Li2Cr2(PO4)3 in P-1 / hybrid DFT (HSE06) / computed bandgap 0.9 eV
Sc4C3 in I-43d, cubic / a fit to the RPA's screening (on r2SCAN's bands) / screening parameter μ 1.42 Å⁻¹
CrPdO2 in R-3m, rhombohedral / DFT (r2SCAN) / density ρ 7.08 g/cc / energy relative to competing phases -24 meV/atom / atomization energy per atom 5.01 eV atom⁻¹ / total DOS at the Fermi energy 0.13 per eV per atom
Ga2InNi3 (20-21) surface in P6/mmm, hexagonal, treated as non-magnetic / DFT (PBEsol) / E_vac − E_F 4.5 eV
CuTaO3 in C2/m, temperature: 300, bands: hse06, carriers: electrons, doping: 19 / r2SCAN's bands fitted to HSE06's (with spin-orbit coupling) / input bandgap (HSE06+SOC) 2.91 eV
rhombohedral β-CuSCN / r2SCAN+rVV10 / rigidity modulus 16 GPa / Young's modulus of elasticity 43 GPa
HfSBr in Pmmn / r2SCAN+rVV10 / ΔR between polarizations at 633 nm 80 points
Tb2OCl3 in C2/m / r2SCAN+rVV10 / rigidity modulus 26 GPa / Young's modulus of elasticity 65 GPa